Task: estimate the r2SCAN result for NbRuRhAu in Pmmm.
Answer: ħω_p 4.43 eV, root-mean-square Fermi velocity 3.93 ×10⁵ m/s, product of electrical resistivity ρ and carrier mean free path λ 11.4 ×10⁻¹⁶ Ω m², min. plasma freq. 3.83 eV, maximum plasma energy ħω_p 5.26 eV and ρ0λ along the best axis 7.89 ×10⁻¹⁶ Ω m²

Q: What does r2SCAN give for ScZrGe2 in P2/c?
A: The ħω_p is 2.11 eV, the root-mean-square Fermi velocity is 3.33 ×10⁵ m/s, the product of electrical resistivity ρ and carrier mean free path λ is 39.6 ×10⁻¹⁶ Ω m², the min. plasma freq. is 2.04 eV, the maximum plasma energy ħω_p is 2.21 eV and the ρ0λ along the best axis is 35.0 ×10⁻¹⁶ Ω m².

Q: What does r2SCAN give for orthorhombic WPt in Amm2?
A: The ħω_p is 2.98 eV, the root-mean-square Fermi velocity is 2.88 ×10⁵ m/s, the product of electrical resistivity ρ and carrier mean free path λ is 18.4 ×10⁻¹⁶ Ω m², the min. plasma freq. is 2.71 eV, the maximum plasma energy ħω_p is 3.40 eV and the ρ0λ along the best axis is 15.0 ×10⁻¹⁶ Ω m².

Q: What does r2SCAN give for hexagonal ZrRuSn in P-62m?
A: The ħω_p is 1.21 eV, the root-mean-square Fermi velocity is 1.95 ×10⁵ m/s, the product of electrical resistivity ρ and carrier mean free path λ is 87.7 ×10⁻¹⁶ Ω m², the min. plasma freq. is 0.88 eV, the maximum plasma energy ħω_p is 1.69 eV and the ρ0λ along the best axis is 57.5 ×10⁻¹⁶ Ω m².